Calculated properties

| Formula | Space group | Case | Method | Remark | Result |
|---|---|---|---|---|---|
| NbWS2Se2 | Pm | 1 + 1 superlattice | GFN1-xTB (tight binding) | - | electronic density of states near the Fermi level (within about 0.4 eV) 0.507 states/eV per atom; shear modulus (VRH average) 30.56 GPa; Young's modulus E in the Hill approximation 79.19 GPa |
| SnPbSi₂CGe₃ | Pm | 2/2 superlattice | PBE | doubtful | electronic density of states near the Fermi level (within about 0.4 eV) 0.227 states/eV per atom |
| Co₂Pd₂BiSbAs₂ | Pmm2 | 2/2 superlattice | PBEsol | - | electronic density of states near the Fermi level (within about 0.4 eV) 0.666 states/eV per atom |
| TaNbCN | Pmma | 1 + 1 superlattice | PBEsol | - | electronic density of states near the Fermi level (within about 0.4 eV) 0.411 states/eV per atom |
| ordered Hf₀.₅Ti₀.₅ | P-3m1 | 2/2 superlattice | PBEsol | - | electronic density of states near the Fermi level (within about 0.4 eV) 1.098 states/eV per atom; direction-averaged ωp 3.618 eV; ωp (basal plane) 3.808 eV; Drude plasma energy ħω_p along the c axis 3.203 eV; ρ × λ (directional average) 14.11 10⁻¹⁶ Ω m²; ab-plane ρ × λ 13.34 10⁻¹⁶ Ω m² |
| FeCoPtNi | Pmmm | - | LDA | - | electronic density of states near the Fermi level (within about 0.4 eV) 0.934 states/eV per atom; spin polarisation of the electronic states near the Fermi level -34.71 %; largest atomic spin magnetic moment 2.737 μ_B |
| NiPtFe₂ | P4/mmm | 2/2 superlattice | LDA (VWN) | - | electronic density of states near the Fermi level (within about 0.4 eV) 0.924 states/eV per atom; spin polarisation of the electronic states near the Fermi level -46.45 %; largest atomic spin magnetic moment 2.795 μ_B |
| MnFe2Co | P-6m2 | - | r²SCAN | - | electronic density of states near the Fermi level (within about 0.4 eV) 0.945 states/eV per atom; spin polarisation of the electronic states near the Fermi level -67.72 %; largest atomic spin magnetic moment 3.212 μ_B |